Computed values

cubic copper (Cu) (Fm-3m, no. 225), Cu-site Re at the (111) ISF by r2SCAN (remark: this method missed its lab check) → change in the fault energy per 1% of sites (estimated for a dilute random solution) 3.3 mJ/m²
carbon substituting for a single silicon atom 3.5 Å beneath the nickel-terminated (100) surface of delta-Ni2Si, b < a < c setting by BEEF-vdW on rescaled rev-vdW-DF2 geometries (remark: the same calculation in rev-vdW-DF2 missed its lab check on pure metals; the clean slab may be magnetic) → substitution energy (C taken from gaseous CH4 minus 2 H2, Si returned to solid Si) 4.37 eV
4H-silicon carbide, pair made of a silicon-on-carbon antisite defect and fluorine in an interstitial position, 4H polytype, charge +1, Cs symmetry, local vibrational mode: the highest of 2, in a phonon gap by r2SCAN (remark: its lab check passed, but had no case like this) → isotope shift of the harmonic wavenumber (³⁰Si in place of ²⁸Si at the defect's Si) -5.9 cm-1
an extra Al atom in amorphous SiO2 of low density, charge +2, Fermi level at mid-gap, mean over cells' lowest sites by r2SCAN (remark: not checked against measurements; the glass is a bond-switching model; charge or spin leaves the guest in some cells) → solution energy (against bulk Al) 2.92 eV, solution energy (against a free Al atom) -0.67 eV
hexagonal niobium disilicide (NbSi2) (P6222, no. 180) by RPBE on rescaled r2SCAN geometries (remark: not checked against measurements) → bulk ballistic conductance per area at 300 K (along [0001]) 0.340 ×10¹⁵ S/m²
dissociative electron attachment to gas-phase SnCl yielding Cl⁻ and Sn by ωB97M-V//ωB97X-D3(BJ) (remark: not checked against measurements; an atom's spin-orbit lowering may be too small) → thermochemical threshold energy at 0 K 0.30 eV
0°-aligned ZrSe2 van der Waals bilayer with no lateral offset (AbC AbC), stacking written from the bottom layer up, anion sites capitalized by r2SCAN+rVV10 → interlayer spacing between the facing atomic planes 3.076 Å, interlayer shear mode of rigid layers 17.0 cm-1, interlayer breathing mode of rigid layers 32.1 cm-1
monoclinic (P21/c) ZrO2 with Ce on 6.25% of the cation sites, the dopants successively filling adjacent cation planes perpendicular to the polar phase's b axis, fully relaxed Zr30Ce2O64 supercell by HSE06 (remark: not checked against measurements) → calculated band gap (counting any defect levels) 4.22 eV
Si-Si bond-breaking attack of HF2⁻(aq) on the Si(SiH3)2(OH)-SiH3 cluster model of silicon, microsolvated by 3 extra waters, 1 mol/L etchant, associative route, not the most favorable path found by LC-ωPBE-D3(BJ)/SMD//B3LYP-D4 (remark: this method missed its lab check) → Gibbs energy barrier at 25 °C (largest rise from the reactants or any minimum reached first) 100.3 kJ/mol
Ru(0001), with a quarter layer of O in hcp hollows (2×2), O atom (bonded to C, and to Ru of the surface; one of 3 alike) of intact adsorbed tricarbonyl(2,3-dimethylbutadiene)ruthenium, coverage 0.99 per nm² by PBEsol ΔSCF on r2SCAN+rVV10 geometries (remark: not checked against measurements; at best metastable, as a reacted form is lower) → core-level O 1s binding-energy shift (relative to O bonded to C in gaseous Ru(dmbd)(CO)3, after adding the adsorbate-free surface's work function) -2.61 eV
gas-phase reaction Si(NMe2)3(NiPr2) → Si(NHiPr)(NMe2)3 + propene by r2SCAN-D4//PBE0-D3(BJ) (remark: not checked against measurements) → reaction enthalpy at 298 K 45.6 kJ/mol
gas-phase protolysis MoH2Cp2 + CH3OH → MoH(CH3O)Cp2 + H2 by ωB97X-D3(BJ) → Mo-H distance (reacting bond in the first reactant) 1.67 Å, Mo-H Mayer bond order (reacting bond in the first reactant) 0.84, Hirshfeld charge on the Mo in the first reactant 0.35 e, H-O distance (reacting bond in the second reactant) 0.96 Å, H-O Mayer bond order (reacting bond in the second reactant) 0.98
silanol-terminated SiO2 (α-cristobalite, (101) face) with 4.9 single ≡Si–OH sites per nm², surface O atom (bonded to H and Si, and to Zr of the adsorbate; level with the adsorbate-free surface's top heavy atom) beside the adsorbed product of the step O-ZrCl3* + NH3 → O-ZrCl2(NH2)* + HCl (earlier: ZrCl4 binds at O-H and loses Cl as HCl), θ = 0.61 nm⁻² by HSE06 ΔSCF on r2SCAN+rVV10 geometries (remark: its lab check passed, but had no case like this; the product may have lower forms) → core-level O 1s binding energy (from the vacuum level of the adsorbate-free surface, calibrated to one measured line) 539.50 eV, core-level O 1s binding-energy shift (relative to the substrate's own line) 1.55 eV
added Mg atom in a-SiN:H (H content 20 at.%), defect charge +2, energetically preferred site of each cell, arithmetic mean over cells by r2SCAN (remark: this method missed its lab check; the glass is a bond-switching model; the guest binds to a flaw of the glass in some cells) → distance from Mg to its nearest atom 2.06 Å
gas-phase reaction Mo(NtBu)2(OtBu)2 → Mo(NtBu)2(OtBu) + OtBu by PBE0-D3(BJ) → Mo-O distance to the leaving ligand in the reactant 1.883 Å, total Wiberg-Mayer bond order to the leaving ligand 0.81, relaxed force constant of the bond that breaks 354 N/m, Bader charge on the leaving ligand in the reactant -0.55 e, electronic dissociation energy to unrelaxed fragments 415 kJ/mol
β-Si3N4(0001) (NH2: 6.0 nm⁻², NH: 6.0 nm⁻²), band of the wag of NH2 bonded to Hf and Si (one mode per cell) at the reacting site after the step N-H* + Hf(NMe2)4 → N-Hf(NMe2)3* + HNMe2, computational cell 1.5 nm² in area by rev-vdW-DF2 (remark: not checked against measurements; the product may have lower forms) → infrared intensity (per cell, field normal to the surface) 30 km/mol